Calculated properties

According to r²SCAN+rVV10, a Fddd TiSi2(111)/Pm-3m LaSn3(100) junction has a work of separation of 1.67 J/m², a shortest interatomic distance across the interface of 2.62 angstrom and a contact potential difference V_CPD of 1.23 eV.

At the r²SCAN+rVV10 level, Pnma Cs2S(001) on Pna21 BiInO3(100) shows a work of separation of 0.84 J/m², a shortest interatomic distance across the interface of 2.61 angstrom and an interface dipole potential step ΔV of -2.59 eV.